calcium at the Σ5 (310)[001] symmetric tilt grain boundary in fcc copper, Cu substitutional site, 1.1 Å off the boundary plane, 1 solute/0.81 nm² by r²SCAN (remark: this method missed its lab check) => energy of the segregated solute minus that of the solute on a substitutional site in bulk Cu -0.82 eV